{"formula": "Na2CaPd2", "sg": "I4/mmm", "xc": "r²SCAN", "V/N [A^3/atom]": 23.1}